LAK on r²SCAN geometries run on a-InGaZnO4, In atom (bonded to 5 O; 3.91 Å from the defect) at interstitial H (charge -1; as H on metal; nearest metals Zn at 1.8 Å, In at 2.0 Å, Ga at 2.8 Å, Ga at 3.1 Å and In at 3.2 Å) (remark: such values missed their lab check, which had only other elements; a learned potential made the glass; usually not the lowest form at this charge) finished: ¹¹⁵In quadrupolar coupling constant C_Q = -177 MHz